Calculated properties

A sheet of NbSe2 (P63/mmc) (4 layers) was studied in DFT (LDA), where its average DOS within approximately ±0.2 eV of the Fermi level equals 0.875 states/eV per atom.

A nanosheet of orthorhombic CuSe (Pmmn) (4L) was studied in PBE+D3, where its average DOS within approximately ±0.2 eV of the Fermi level equals 0.439 states/eV per atom.